DFT results

(101) face of alpha-cristobalite SiO2 carrying 4.9 hydroxyls per square nanometre as single silanols, Pd atom (in a molecule with no bond to the surface; bonded to 4 O) of intact adsorbed Pd(acac)2, 0.61 nm⁻² coverage / r2SCAN+rVV10 / distance from Pd to its nearest bonded O neighbour 1.97 angstrom / longest Pd–O bond 1.99 angstrom / vertical position with respect to the top non-H surface atom prior to adsorption 1.8 angstrom